Formula  Case  Theory  Remark  d_min(Mg-Rh) [angstrom]  q_Bader(Mg solute) [e]  Normal expansion relative to the clean grain boundary [angstrom]
fcc Rh Σ5 (310)[001] symmetric tilt grain boundary with Mg segregant  substituting for Rh, 4.38 solute atoms per nm²  r2SCAN  the solute changed the boundary's structure  2.70  1.62  0.05